GGA-PBEsol predicts that zinc-blende CdS (F4̄3m) has an energy relative to wurtzite of 0.79 meV atom⁻¹.
AM05 predicts that BP (Fmm2) (remark: doubtful: it includes the strain energy of another functional's geometry) has an energy relative to wurtzite of 457.9 meV atom⁻¹.
LDA gives rock-salt GaN (Fm-3m) (remark: doubtful: it includes the strain energy of another functional's geometry) an energy relative to wurtzite of 441.8 meV atom⁻¹.
PBE+D3(BJ) gives CdTe (P6₃/mmc) (remark: doubtful: it includes the strain energy of another functional's geometry) an energy relative to wurtzite of 102.2 meV atom⁻¹.
rSCAN predicts that MgO (P6₃/mmc) has an energy relative to wurtzite of 458.5 meV atom⁻¹.
PET-OMat-S (machine-learned potential) predicts that γ-CuI (F4̄3m) (remark: doubtful: it includes the strain energy of another functional's geometry) has an energy relative to wurtzite of 0.64 meV atom⁻¹.
GFN1-xTB (tight binding) predicts that AlAs has an energy relative to wurtzite of -0.30 meV atom⁻¹.
GGA-PBE gives GaP (remark: doubtful: it includes the strain energy of another functional's geometry) an energy relative to wurtzite of -9.91 meV atom⁻¹.
PET-OMat-S (machine-learned potential) gives NaCl-type InSb an energy relative to wurtzite of 148.6 meV atom⁻¹.
r²SCAN predicts that GaSb (P6₃/mmc) (remark: doubtful: it includes the strain energy of another functional's geometry) has an energy relative to wurtzite of 321.8 meV atom⁻¹.
TPSS gives zinc-blende NNb (remark: doubtful: it includes the strain energy of another functional's geometry) an energy relative to wurtzite of 58.18 meV atom⁻¹.
LDA gives zinc-blende BeO (remark: doubtful: it includes the strain energy of another functional's geometry) an energy relative to wurtzite of 6.37 meV atom⁻¹.
MS2 predicts that zinc-blende AlP (F-43m) (remark: doubtful: it includes the strain energy of another functional's geometry) has an energy relative to wurtzite of -5.93 meV atom⁻¹.
GGA-PBE gives cubic NTa (remark: doubtful: it includes the strain energy of another functional's geometry) an energy relative to wurtzite of -93.73 meV atom⁻¹.
PW91 predicts that WN (Fm-3m) (remark: doubtful: it includes the strain energy of another functional's geometry) has an energy relative to wurtzite of 407.7 meV atom⁻¹.
r²SCAN predicts that 6H-ZnS (P63mc) (started as P63mc (form 1)) has an energy relative to wurtzite of -1.81 meV atom⁻¹.